According to RPBE//rev-vdW-DF2, the reaction AlCl3* + NiCl2* → AlCl4* + NiCl* on Al/Ni-terminated NiAl(110) (remark: this method puts whole depositions too far uphill) has an energy change of the surface reaction, each species adsorbed on its own of 0.40 eV.

According to PBEsol, layered hexagonal (held flat) Al0.67Sc0.33N with Lu on 2.08% of the cation sites (stress-free, one quasi-random Al31Sc16LuN48 cell) (remark: not checked against measurements) has an energy relative to the wurtzite phase of 39.4 meV per formula unit.

According to ωB97M-V//ωB97X-D3(BJ), dissociative electron attachment to gas-phase GeF(NH2)2 yielding F⁻ and Ge(NH2)2 (remark: not checked against measurements) has a thermodynamic threshold energy at 0 K of -0.12 eV.

At the rev-vdW-DF2 level, AlBr2Cl(ads) → AlBrCl(ads) + Br(ads) on Al-terminated Al3Ta(110) (remark: this method missed its lab check) shows an activation energy from the adsorbed reactant of 0.45 eV and a transition-state energy referenced to the vapour-phase reactant of -1.96 eV.

According to r2SCAN on a learned potential's geometries, a single F atom inserted into amorphous Ru50Ta50 (mean over cells) (remark: a learned potential made the glass) has a mean hop length along the easiest endless path of 1.7 Å.

According to B3LYP-D4/C-PCM with no outer waters, aqueous-phase [Ni(C5H5N)(H2O)5]2+ (octahedral, triplet, ligand bound by 1 ring N; ligand, in any protonation state: pyridine) has a maximum harmonic vibrational wavenumber of 3828 cm⁻¹.

At the HSE06 level, LuZn3 (space group Pnma) (r2SCAN structure, axes b < a < c) shows a G/A (ballistic) across (111) of 0.506 ×10¹⁵ S/m².

According to LC-ωPBE-D3(BJ)/SMD//B3LYP-D4, Si–O bond cleavage in Si(OH)3-OSiF3 (a cluster model of SiO2) by HF in aqueous solution (3 further explicit waters, etchant at 1 mol/L, associative path) (remark: this method missed its lab check) has an overall free-energy barrier ΔG‡ (25 °C, largest climb from the reactants or any earlier minimum) of 47.1 kJ/mol and a log10 of the pseudo-first-order Eyring rate constant per bond in s⁻¹ at 25 °C and 1 mol/L etchant of 4.5.

At the PBEsol level, a 4-atom Bi cluster on bare monoclinic HfO2(-111) (lowest form found, unreacted with the surface) (remark: the same calculation in r2SCAN+rVV10 missed its lab check) shows an E_b/n relative to isolated adatoms (positive = attractive) of 1.55 eV, a detachment energy of one atom to an isolated adatom of 2.31 eV, a cluster binding energy per atom with respect to atoms in vacuum (> 0 if bound) of 2.59 eV and a binding energy relative to separate adsorbed clusters of 2 and 2 atoms (positive if bound) of 2.13 eV.

At the r2SCAN on HSE06 geometries level, As on Si's site next to Zn on Si's site in diamond cubic Si (space group Fd-3m) (charge +1, spin 1, about C3v symmetry) (remark: the ground state is unsure; probably depends on the cell's size) shows a combined contribution of all arsenic atoms to the net spin magnetisation of 0.01 electrons, a combined contribution of all silicon atoms to the net spin magnetisation of 1.81 electrons and a combined contribution of all zinc atoms to the net spin magnetisation of 0.18 electrons.

According to scalar-relativistic r2SCAN, a pair of neutral H and W atoms in vacuum (lowest electronic state found, relative to the separate atoms) (remark: not checked against measurements; lacks spin-orbit coupling, which matters here) has an interatomic potential at 0.45 Å of 176.5 eV, an interatomic potential at 0.5 Å of 130.0 eV, an interatomic potential at 0.6 Å of 72.94 eV, an interatomic potential at 0.7 Å of 42.31 eV, an interatomic potential at 0.8 Å of 24.86 eV and an interatomic potential at 0.9 Å of 14.37 eV.

At the HSE06-D3(BJ)//r2SCAN+rVV10 level, the etch step (*N)2(*NH)SiH + HCl(g) → (*N)2(*NH)SiCl + H2(g) (HCl replacing H) on β-Si3N4(0001) with 6.0 NH2 and 6.0 NH per nm² (1.50 nm² cell) shows a lowest unoccupied eigenvalue of the reacted slab, referenced to the vacuum level, with no gas-phase products present of -0.77 eV.

At the r2SCAN level, Ti-for-Si substitution at the β-Si3N4(0001)/Si-terminated CoSi2(111) CSL interface (most stable site, one solute atom per 0.49 nm², matched at 4:1 surface cells, rotated by 0°, Si3N4 strained by -1.2% and -1.2%) (remark: an idealized interface, with no sites tried inside the Si3N4) shows a r_min(Ti–N) measured from the solute of 1.91 Å, a r_min(Ti–Co) measured from the solute of 2.37 Å, a r_min(Ti–Si) measured from the solute of 2.56 Å, a q_Bader of the Ti solute of 1.57 e and a V_Vor(Ti solute) of 14.4 Å^3.

At the ωB97M-V//ωB97X-D3(BJ) level, the gas-phase dissociative electron attachment e⁻ + Hf(NMe2)2(OH)2 → Hf(NMe2)(OH)2 + NMe2⁻ (remark: not checked against measurements) shows a thermodynamic threshold energy at 0 K of 3.52 eV.

At the rev-vdW-DF2//PBE0-D3(BJ) level, the gas-phase reaction Si(CH3)3(N(C(CH3)(NCH(CH3)2))(CH(CH3)2)) → CH3CH(CH3)NC(CH3)NC(CH3)CH3 + SiH(CH3)3 (remark: the same calculation in ωB97M-V missed its lab check on main-group barriers) shows a ΔH‡(298 K), single step of 197.1 kJ/mol.

According to r2SCAN, an In atom (bonded to 6 O; 2.92 Å from the defect) at interstitial H (charge -1; as a hydroxyl; nearest metals In at 2.6 Å, In at 2.7 Å, In at 2.7 Å, In at 2.8 Å and In at 2.9 Å) in amorphous In-Ga-Zn-O (In:Ga:Zn = 10:1:1) (remark: not checked against measurements; a learned potential made the glass; it may ionize in a larger cell; metals trap two of the electrons, and in HSE06 such forms are almost never as stable as charge +1; without the cell's charged background, about 0.2 eV higher per unit of positive charge; with the core hole its sign may differ) has an initial-state indium 1s core-electron binding energy minus its mean value in the film without defects of 0.12 eV and an In 1s binding energy shift without final-state effects, relative to the same atom in the absence of the defect of 0.09 eV.

According to r2SCAN+rVV10//rev-vdW-DF2, Ir(CH2CHCH2)(CO)3* dissociation to Ir(CH2CCH2)(CO)3* + H* at the (111) surface of iridium (remark: this method puts whole depositions too far uphill; a bond is so stretched that an adsorbate may be little more than its pieces; a ligand is bound by another atom than usual) has an energy change of the surface reaction, each species adsorbed on its own of -0.32 eV.

At the r2SCAN+rVV10 level, a restructured hexagonal La2O3(0001) surface, hydroxylated with OH groups, onto which 6.7 HCl per nm² have been adsorbed (1.20 nm² cell) (remark: a rebuilt layer, which a real surface needn't reach) shows a mean net atomic charge (Bader) of added Cl with 3 La neighbors of -0.76 e and a d(Cl-La), mean for added Cl bonded to 3 La of 3.036 Å.

At the binary-encounter-Bethe (BEB) theory on Hartree-Fock orbitals with an ωB97M-V threshold level, gaseous Rh(C2H4)2 (name: bis(ethylene)rhodium) (remark: not checked against measurements; Hartree-Fock's electronic state may differ from DFT's) shows a σ_ion (total, electron impact, 8 eV) of 0.0815 Å², a σ_ion (total, electron impact, 10 eV) of 0.609 Å², a σ_ion (total, electron impact, 12 eV) of 1.76 Å², a σ_ion (total, electron impact, 15 eV) of 3.75 Å², a σ_ion (total, electron impact, 20 eV) of 7.28 Å² and a σ_ion (total, electron impact, 30 eV) of 12.3 Å².

At the r2SCAN+rVV10 level, Ru(EtCp)2 adsorbed on hydroxylated anatase TiO2(001), with 4.7 terminal OH per nm² (coverage 0.78 per nm², intact) (remark: the real surface's reconstruction is left out) shows a sum of the net atomic Bader charges over the adsorbate of 0.09 e and a VL shift upon adsorption of -0.44 eV.

According to DD-r2SCAN, H_i–B_Al in wurtzite AlN (space group P63mc) (in its lowest form at each charge) (remark: not checked against measurements) has a relaxation volume ΔV_rel of the -1 charge state, Fermi energy at the valence band edge of -1.7 Å^3, a relaxation volume at charge -1, Fermi level at the bottom of the conduction band of -8.7 Å^3, a slope of defect formation energy vs. (001) biaxial tensile strain, charge state -1, Fermi level at VBM of -94 meV/%, a minimum ∂E_form/∂ε over orientations, uniaxial tension along [100] with lateral relaxation, charge state -1, Fermi level at E_v of -67 meV/% and a strain coefficient of the formation energy (tension positive) for uniaxial loading along [100] with free lateral relaxation, most positive over orientations, charge -1, Fermi level at E_V of 34 meV/%.

At the RPBE on rescaled rev-vdW-DF2 geometries level, the Si/Ti-terminated (0001) face of Ti5Si3 with one fluorine atom substituted at a top-layer silicon site (F relaxes off the site) (remark: the same calculation in rev-vdW-DF2 missed its lab check on pure metals; metastable, as the impurity lies over 1 eV lower away from the site) shows a F_Si defect formation energy with chemical potentials fixed by gas-phase HF minus ½ H2 for F and the elemental solid for Si of 0.35 eV.

At the r2SCAN+rVV10 with PBEsol's Born charges and ε∞ level, SrTiO3 (perovskite) ((111) film clamped to the lattice of SrMoO3, space group Cc, pseudocubic axes a ≤ b ≤ c, single domain at 0 K and fixed strain) (remark: this method missed its lab check; functionals give different space groups; seems to include a switch that may be irreversible; the cell is polar, so this may be a frozen ferroelectric's response; omits the quantum motion that keeps real SrTiO3 non-polar) shows a large-signal out-of-plane permittivity over ±1 MV/cm of 359, a change in out-of-plane polarization from 0 to 1 MV/cm, for the stiffer sign of the field of 25.27 μC/cm2 and an electrostatic energy density stored at 1 MV/cm in the dielectrically stiffer direction along the film normal of 11.58 J/cm³.

According to LAK on r2SCAN geometries, the 84 O atoms in amorphous Ga-Zn-O with Ga:Zn = 1:2 (defect-free, quenched sample 1) (remark: such values missed their lab check; a learned potential made the glass) has an absolute oxygen-17 quadrupolar coupling C_Q averaged over all oxygen atoms of 3.37 MHz, an average magnitude of C_Q(¹⁷O) for the 40 O atoms bonded to 3 metals of 4.29 MHz and an average magnitude of C_Q(¹⁷O) for the 44 O atoms bonded to 4 metals of 2.53 MHz.

At the B3LYP-D4/C-PCM level, the aqueous cleavage of the Ge-O bond of Ge(OH)3-OGeH3 (a cluster model of GeO2) by OH⁻ (3 further explicit waters, etchant at 1 mol/L, associative path) (remark: this method missed its lab check) shows a Gibbs free energy at 25 °C of the upper point relative to the lower point (points taken from the ωB97M-V barrier) of 31.8 kJ/mol.

At the r2SCAN level, Si substituting for Ni at the coincidence interface of Pnma NiSi(010) with Ta-terminated WC-type TaN(0001) (substituting on the most open Ni site, one antisite atom per 1.42 nm², matched at 5:19 surface cells, rotated by 7.4°, TaN strained by 3.5% and -3%) (remark: not checked against measurements; an idealized interface, with no sites tried inside the TaN) shows an energy change on moving the solute from a substitutional site in bulk NiSi to the segregation site of -2.05 eV.

At the rev-vdW-DF2 level, an antiparallel bilayer of HfSe2 in AbC CbA stacking (under a vertical pressure of 1 GPa, sites lettered from the bottom, anions in capitals) (remark: not checked against measurements; sensitive to the choice of valence shells) shows a total energy (enthalpy) minus that of the AbC AcB stacking of 104.94 meV per unit cell and a vertical separation between the closest atomic planes of neighboring layers of 3.465 Å.

According to DD-r2SCAN + one-dimensional multiphonon theory with HSE06 coupling, F_i–Vac_Si in zinc blende Si0.5Ge0.5 (an ordered alloy, net spin 2 μB at charge -1 and 1 μB at charge -2) (remark: the same atoms are lower as another defect; the spin is unsure; such values missed their lab check badly, and real capture can be far faster) has a direct multiphonon electron capture cross-section at room temperature, charge state -1 of 1.5e-16 cm².

At the rev-vdW-DF2 level, CH3Br(ads) → CH3(ads) + Br(ads) on Si-terminated TaSi2(10-12) (remark: this method missed its lab check) shows an activation energy from the adsorbed reactant of 0.84 eV and a transition-state energy referenced to the vapour-phase reactant of 0.40 eV.

At the ωB97M-V/SMD//B3LYP-D4 level, the aqueous cleavage of the Si-N bond of Si(CH3)(NH2)2-NHSiH3 (a cluster model of SiCN) by acid hydrolysis with H3O⁺ (3 further explicit waters, etchant at 1 mol/L, associative path) (remark: this method missed its lab check) shows a Gibbs free energy of the fourth transition state (Si-N bond cleavage) relative to the separated reactants at 25 °C of -35.8 kJ/mol and a Gibbs energy ΔG of the post-reactive complex relative to the reactants at infinite separation (25 °C) of -102.1 kJ/mol.

According to harmonic transition-state theory on optB88-vdW//rev-vdW-DF2, the reaction cyclo[CCCHCHCH]* → CHCHCCCH* on Co/Si-terminated CoSi(100) precovered with 16.2 Si per nm² (1.17 nm² cell) (remark: the same calculation in rev-vdW-DF2 missed its lab check on clean surfaces' barriers; the surface itself rearranges; the layer rearranges into a lower form than its reference; an adsorbed state may be short-lived; the barrier may be far too high, as the path may not begin at the reactant's lowest pose; the layer is metastable) has a log10 of the reverse rate constant in s⁻¹ at 300 °C of -3.0.

At the ωB97M-V//ωB97X-D3(BJ) level, the gas-phase dissociative ionization e⁻ + IrCp(OH2) → Ir(OH2) + Cp⁺ + 2 e⁻ (remark: not checked against measurements; includes a large, rough spin-orbit shift; a ground state's spin is unsure) shows a thermodynamic threshold energy at 0 K of 11.76 eV.